Calculated properties

single Ti adatom on monolayer MoS2
functional: r²SCAN+rVV10
remark: the adatom is metastable, as it's lower once it enters or rearranges the surface; functionals disagree on its spin
nearest S neighbor distance at the minimum-energy binding site: 2.32 angstrom
vertical distance above the outermost atom of the clean surface, at the minimum-energy site: 1.41 angstrom
Bader charge in the ground-state adsorption site: 1.23 e
magnitude of the adatom's Hirshfeld magnetic moment (spin only) at the lowest-energy site: 2.03 μB